Calculated properties

NbI3 adsorbed on Si-terminated NbSi2(10-12)
functional: rev-vdW-DF2
remark: the surface itself rearranges
nearest surface Si distance from adsorbate Nb: 2.57 Å
shortest adsorbate-surface Nb-Nb bond length: 2.96 Å
nearest surface Nb distance from adsorbate I: 2.93 Å
longest intra-adsorbate Nb-I bond length: 2.90 Å